CdZn6Se3Te4 (R3m) was studied in Stillinger-Weber (force field), where its elastic modulus C44 equals 21.23 GPa, its ν_VRH equals 0.323, its polycrystalline longitudinal elastic wave velocity vl equals 4.172 km s⁻¹, its transverse wave speed cT in a polycrystalline solid equals 2.133 km s⁻¹ and its elastic Debye temperature θD equals 238.6 K.
PdCoNi6 (P4/mmm) was studied in SevenNet-l3i5 (machine-learned potential), where its elastic modulus C44 equals 99.21 GPa, its ν_VRH equals 0.349, its polycrystalline longitudinal elastic wave velocity vl equals 5.833 km s⁻¹, its transverse wave speed cT in a polycrystalline solid equals 2.812 km s⁻¹ and its elastic Debye temperature θD equals 417.8 K.
In3Ga2AlN6 (P3m1) was studied in PET-OMAD-S (machine-learned potential), where its elastic modulus C44 equals 56.40 GPa.
Within SevenNet-0 (machine-learned potential), lithium tetrafluoroantimonate (R-3m) is found to have an elastic modulus C44 of 27.74 GPa, a ν_VRH of 0.326, a polycrystalline longitudinal elastic wave velocity vl of 3.869 km s⁻¹, a transverse wave speed cT in a polycrystalline solid of 1.964 km s⁻¹ and an elastic Debye temperature θD of 277.1 K.
Within PET-MAD-S 1.6 (machine-learned potential), Ca2As (I4/mmm) is found to have an elastic modulus C44 of 31.70 GPa, a ν_VRH of 0.203, a polycrystalline longitudinal elastic wave velocity vl of 5.293 km s⁻¹, a transverse wave speed cT in a polycrystalline solid of 3.231 km s⁻¹ and an elastic Debye temperature θD of 353.9 K.
Within PET-OMAD-S (machine-learned potential), Li2VNbO6 (R-3) is found to have an elastic modulus C44 of 102.6 GPa, a ν_VRH of 0.225, a polycrystalline longitudinal elastic wave velocity vl of 7.979 km s⁻¹, a transverse wave speed cT in a polycrystalline solid of 4.755 km s⁻¹ and an elastic Debye temperature θD of 732.2 K.
Within PET-OMat-S (machine-learned potential), ordered MnSe0.5Te0.5 (P3m1) (remark: not the ground state) is found to have an elastic modulus C44 of 10.72 GPa, a ν_VRH of 0.353, a polycrystalline longitudinal elastic wave velocity vl of 3.344 km s⁻¹, a transverse wave speed cT in a polycrystalline solid of 1.593 km s⁻¹ and an elastic Debye temperature θD of 173.7 K.
Ni2AgAl2 (R-3m) was studied in PET-OMat-S (machine-learned potential), where its elastic modulus C44 equals 51.95 GPa, its ν_VRH equals 0.335, its polycrystalline longitudinal elastic wave velocity vl equals 5.241 km s⁻¹, its transverse wave speed cT in a polycrystalline solid equals 2.608 km s⁻¹ and its elastic Debye temperature θD equals 362.9 K.
Within PET-OMat-S (machine-learned potential), ordered Ta0.5Nb0.5N (P-3m1) is found to have an elastic modulus C44 of 208.0 GPa, a ν_VRH of 0.254, a polycrystalline longitudinal elastic wave velocity vl of 7.017 km s⁻¹, a transverse wave speed cT in a polycrystalline solid of 4.029 km s⁻¹ and an elastic Debye temperature θD of 598.8 K.
ordered HgS0.25Se0.75 (P3m1) was studied in DFT-PBEsol, where its elastic modulus C44 equals 11.99 GPa, its ν_VRH equals 0.377, its polycrystalline longitudinal elastic wave velocity vl equals 3.004 km s⁻¹, its transverse wave speed cT in a polycrystalline solid equals 1.336 km s⁻¹ and its elastic Debye temperature θD equals 147.9 K.
ordered Si0.5Ge0.5 (P3m1) was studied in GFN1-xTB (tight binding), where its elastic modulus C44 equals 35.69 GPa, its ν_VRH equals 0.282, its empirically predicted hardness HV equals 6.037 GPa, its polycrystalline longitudinal elastic wave velocity vl equals 6.024 km s⁻¹, its transverse wave speed cT in a polycrystalline solid equals 3.319 km s⁻¹ and its elastic Debye temperature θD equals 387.0 K.
BaPbF4 (R-3m) was studied in SevenNet-l3i5 (machine-learned potential), where its elastic modulus C44 equals 25.81 GPa, its ν_VRH equals 0.330, its polycrystalline longitudinal elastic wave velocity vl equals 3.940 km s⁻¹, its transverse wave speed cT in a polycrystalline solid equals 1.987 km s⁻¹ and its elastic Debye temperature θD equals 247.4 K.
Within DFT-PBE, platinum (Fm-3m) is found to have an elastic modulus C44 of 78.97 GPa, a ν_VRH of 0.381, a polycrystalline longitudinal elastic wave velocity vl of 4.082 km s⁻¹, a transverse wave speed cT in a polycrystalline solid of 1.788 km s⁻¹ and an elastic Debye temperature θD of 240.2 K. As measured, it has a C44 of 77 GPa (fcc), a Poisson's ratio of 0.39 (298 K, annealed), a longitudinal speed of sound of 3.96 km/s (polycrystal, 293 K), a transverse speed of sound of 1730 m/s, or 1.73 km/s (293 K) and a Debye temperature of 229 K (calorimetric, low-temperature limit).
Within MACE-MPA-0 (machine-learned potential), Ru2Co2PdSi10 (R3m) is found to have an elastic modulus C44 of 44.38 GPa, a ν_VRH of 0.431, a polycrystalline longitudinal elastic wave velocity vl of 5.981 km s⁻¹, a transverse wave speed cT in a polycrystalline solid of 2.080 km s⁻¹ and an elastic Debye temperature θD of 288.9 K.
Within GFN1-xTB (tight binding), ordered GaP0.5As0.5 (P3m1) (fixed In2PAs cell) is found to have an elastic modulus C44 of 23.43 GPa, a ν_VRH of 0.145, a polycrystalline longitudinal elastic wave velocity vl of 4.081 km s⁻¹, a transverse wave speed cT in a polycrystalline solid of 2.630 km s⁻¹ and an elastic Debye temperature θD of 285.6 K.
Within SevenNet-l3i5+D3(BJ) (machine-learned potential), Be2ScN2Cl (P-6m2) is found to have an elastic modulus C44 of 47.45 GPa, a ν_VRH of 0.305, a polycrystalline longitudinal elastic wave velocity vl of 8.983 km s⁻¹, a transverse wave speed cT in a polycrystalline solid of 4.758 km s⁻¹ and an elastic Debye temperature θD of 732.0 K.
Within optB86b-vdW, Rh2Sb (Fm-3m) is found to have an elastic modulus C44 of 48.16 GPa, a ν_VRH of 0.360, a polycrystalline longitudinal elastic wave velocity vl of 4.896 km s⁻¹, a transverse wave speed cT in a polycrystalline solid of 2.289 km s⁻¹ and an elastic Debye temperature θD of 292.5 K.
TiRhCoAl (P4mm) was studied in MACE-MPA-0 (machine-learned potential), where its elastic modulus C44 equals 92.17 GPa, its ν_VRH equals 0.322, its polycrystalline longitudinal elastic wave velocity vl equals 6.309 km s⁻¹, its transverse wave speed cT in a polycrystalline solid equals 3.234 km s⁻¹ and its elastic Debye temperature θD equals 454.2 K.
Within PET-OMat-S (machine-learned potential), WRu (P4/mmm) is found to have an elastic modulus C44 of 155.0 GPa, a ν_VRH of 0.313, a polycrystalline longitudinal elastic wave velocity vl of 5.386 km s⁻¹, a transverse wave speed cT in a polycrystalline solid of 2.811 km s⁻¹ and an elastic Debye temperature θD of 379.5 K.
ordered CdS0.4Se0.2Te0.4 (R3m) was studied in PET-MAD-S 1.6 (machine-learned potential), where its elastic modulus C44 equals 13.46 GPa, its ν_VRH equals 0.351, its polycrystalline longitudinal elastic wave velocity vl equals 3.542 km s⁻¹, its transverse wave speed cT in a polycrystalline solid equals 1.696 km s⁻¹ and its elastic Debye temperature θD equals 183.2 K.
Zr2Mo2C3Si (P63mc) was studied in PET-MAD-S 1.6 (machine-learned potential), where its elastic modulus C44 equals 162.3 GPa, its ν_VRH equals 0.259, its polycrystalline longitudinal elastic wave velocity vl equals 7.056 km s⁻¹, its transverse wave speed cT in a polycrystalline solid equals 4.023 km s⁻¹ and its elastic Debye temperature θD equals 566.9 K.
Pb2SnSe3 (P-3m1) was studied in DFT-PBE, where its elastic modulus C44 equals 40.99 GPa, its ν_VRH equals 0.252, its polycrystalline longitudinal elastic wave velocity vl equals 3.405 km s⁻¹, its transverse wave speed cT in a polycrystalline solid equals 1.962 km s⁻¹ and its elastic Debye temperature θD equals 210.2 K.
Within PET-OMAD-S (machine-learned potential), Sn6S5Se (P-3m1) is found to have an elastic modulus C44 of 47.05 GPa.
Within DFT-PBEsol, L12 Pt3Al is found to have an elastic modulus C44 of 130.8 GPa, a ν_VRH of 0.314, a polycrystalline longitudinal elastic wave velocity vl of 4.772 km s⁻¹, a transverse wave speed cT in a polycrystalline solid of 2.483 km s⁻¹ and an elastic Debye temperature θD of 339.0 K.
Within PET-OMAD-S (machine-learned potential), ordered CuS0.5Se0.25Te0.25 (R3m) is found to have an elastic modulus C44 of 11.79 GPa.
fluorite titanium dioxide (Fm-3m) was studied in DFT-PBEsol, where its elastic modulus C44 equals 33.34 GPa and its ν_VRH equals 0.351. When TiO2 (rutile, P42/mnm) is measured, the Poisson's ratio is 0.28.
Within Stillinger-Weber (force field), Cd2HgSeTe2 (P3m1) is found to have an elastic modulus C44 of 18.31 GPa, a ν_VRH of 0.307, a polycrystalline longitudinal elastic wave velocity vl of 3.317 km s⁻¹, a transverse wave speed cT in a polycrystalline solid of 1.752 km s⁻¹ and an elastic Debye temperature θD of 184.1 K.
Within SevenNet-l3i5 (machine-learned potential), Hf3Zr2B4N (R3m) is found to have an elastic modulus C44 of 139.4 GPa, a ν_VRH of 0.294, a polycrystalline longitudinal elastic wave velocity vl of 5.849 km s⁻¹, a transverse wave speed cT in a polycrystalline solid of 3.160 km s⁻¹ and an elastic Debye temperature θD of 437.3 K.
ordered ZnSn0.5Si0.5O3 (R3) was studied in MACE-MPA-0 (machine-learned potential), where its elastic modulus C44 equals 91.25 GPa, its ν_VRH equals 0.293, its polycrystalline longitudinal elastic wave velocity vl equals 7.390 km s⁻¹, its transverse wave speed cT in a polycrystalline solid equals 3.995 km s⁻¹ and its elastic Debye temperature θD equals 612.2 K.
Within MACE-MPA-0 (machine-learned potential), HfCo3C2 (P6/mmm) is found to have an elastic modulus C44 of 208.9 GPa, a ν_VRH of 0.274, a polycrystalline longitudinal elastic wave velocity vl of 6.983 km s⁻¹, a transverse wave speed cT in a polycrystalline solid of 3.897 km s⁻¹ and an elastic Debye temperature θD of 610.8 K.
ordered Zn3P0.5As1.5 (R-3m) was studied in PET-OMAD-S (machine-learned potential), where its elastic modulus C44 equals 17.73 GPa.
Within DFT (r2SCAN), fluorite-type cobalt disilicide (Fm-3m) is found to have an elastic modulus C44 of 100.8 GPa, a ν_VRH of 0.327, a polycrystalline longitudinal elastic wave velocity vl of 7.704 km s⁻¹, a transverse wave speed cT in a polycrystalline solid of 3.907 km s⁻¹ and an elastic Debye temperature θD of 561.8 K. Experimentally, it has a C44 of 84 GPa (single crystal, 298 K, ultrasonic) and a Debye temperature of 520 K (calorimetric, low-temperature specific heat).